Crystal & Case & Method & Remark & Result \\
\hline
the reaction Ni(CH2CHCH2)(Cp)* + H* → Ni(Cp)* + CH3CHCH2* on Ni/Si-terminated NiSi(111) & - & harmonic transition-state theory on optB88-vdW//rev-vdW-DF2 & the same calculation in rev-vdW-DF2 missed its lab check on barriers; the barrier may be far too high, as the path may not begin at the reactant's lowest pose; only an estimate, as no saddle converged & log10 k$_{fwd}$ (s⁻¹ per site, unit coverages) at 200 °C -1.6; log10 k$_{fwd}$ (s⁻¹ per site, unit coverages) at 300 °C 1.0; log10 k$_{fwd}$ (s⁻¹ per site, unit coverages) at 400 °C 2.8; log10(k$_{rev}$/s⁻¹) at 300 °C, per site at unit coverages -15.5 \\
reaction Al(CH3CH(CH2)CH3)(N(CH3)2)* → Al(N(CH3)2)* + CH3CH(CH2)CH3* on Al-terminated Al3Ti(110) & - & harmonic transition-state theory on optB88-vdW//rev-vdW-DF2 & the same calculation in rev-vdW-DF2 missed its lab check on barriers & decadic logarithm of the forward rate coefficient in s⁻¹ at 200 °C 2.9; decadic logarithm of the forward rate coefficient in s⁻¹ at 300 °C 4.5; decadic logarithm of the forward rate coefficient in s⁻¹ at 400 °C 5.7 \\
dissociation of adsorbed HCO into adsorbed CO and H on Ni(111) & - & harmonic transition-state theory on r2SCAN+rVV10//rev-vdW-DF2 & the same calculation in rev-vdW-DF2 missed its lab check on barriers & decadic logarithm of the forward rate coefficient in s⁻¹ at 200 °C 11.8; decadic logarithm of the forward rate coefficient in s⁻¹ at 300 °C 12.1; decadic logarithm of the forward rate coefficient in s⁻¹ at 400 °C 12.2; log10(k$_{rev}$/s⁻¹) at 300 °C, per site at unit coverages 0.4 \\
H-elimination step cyclo[CH(CH$_2$CH$_3$)CH$_2$CH$_2$CH$_2$CH$_2$CH$_2$]* → cyclo[C(CH$_2$CH$_3$)CH$_2$CH$_2$CH$_2$CH$_2$CH$_2$]* + H* on an Ru(10$\bar{1}$1) slab & - & harmonic transition-state theory on RPBE//rev-vdW-DF2 & the reactant is unbound in this method, so this means little & decadic logarithm of the forward rate coefficient in s⁻¹ at 200 °C -0.5; decadic logarithm of the forward rate coefficient in s⁻¹ at 300 °C 1.8; decadic logarithm of the forward rate coefficient in s⁻¹ at 400 °C 3.4 \\
elementary step AlH(CH$_3$)F* → Al(CH$_3$)F* + H* at the Al/Rh-terminated (110) surface of RhAl & - & harmonic transition-state theory on rev-vdW-DF2 & this method missed its lab check on barriers & decadic logarithm of the forward rate coefficient in s⁻¹ at 200 °C 13.0; decadic logarithm of the forward rate coefficient in s⁻¹ at 300 °C 13.1; decadic logarithm of the forward rate coefficient in s⁻¹ at 400 °C 13.1; log10(k$_{rev}$/s⁻¹) at 300 °C, per site at unit coverages 12.9; log10 of the reactive sticking coefficient at 300 °C 0.0 \\
the reaction cyclo[CH(SiI)CHCHCHCH]* → cyclo[CH(Si)CHCHCHCH]* + I* on Si-terminated Mo3Si(110) & - & harmonic transition-state theory on r2SCAN+rVV10//rev-vdW-DF2 & the same calculation in rev-vdW-DF2 missed its lab check on barriers & decadic logarithm of the forward rate coefficient in s⁻¹ at 200 °C 9.8; decadic logarithm of the forward rate coefficient in s⁻¹ at 300 °C 10.7; decadic logarithm of the forward rate coefficient in s⁻¹ at 400 °C 11.4; log10(k$_{rev}$/s⁻¹) at 300 °C, per site at unit coverages 9.8 \\
protonation of adsorbed acac by H$_2$O* to form Hacac* and OH* on Rh(111) & Hacac: acetylacetone (enol), acac: acetylacetonate & harmonic transition-state theory on rev-vdW-DF2 & this method missed its lab check on barriers; the saddle is mainly another motion than the bond's breaking & log10 k$_{fwd}$ (s⁻¹ per site, unit coverages) at 200 °C 8.1; log10 k$_{fwd}$ (s⁻¹ per site, unit coverages) at 300 °C 8.5; log10 k$_{fwd}$ (s⁻¹ per site, unit coverages) at 400 °C 8.8; log10(k$_{rev}$/s⁻¹) at 300 °C, per site at unit coverages 10.9 \\
Ir(CO)$_3$* + AlH$_3$Cl* -> IrH(CO)$_3$* + AlH$_2$Cl* on Al/Ir-terminated IrAl (110) & - & harmonic transition-state theory on optB88-vdW//rev-vdW-DF2 & the same calculation in rev-vdW-DF2 missed its lab check on barriers; a bond is so stretched that an adsorbate may be little more than its pieces & log10 k$_{fwd}$ (s⁻¹ per site, unit coverages) at 200 °C 4.6; log10 k$_{fwd}$ (s⁻¹ per site, unit coverages) at 300 °C 6.1; log10 k$_{fwd}$ (s⁻¹ per site, unit coverages) at 400 °C 7.1; log10(k$_{rev}$/s⁻¹) at 300 °C, per site at unit coverages 5.5 \\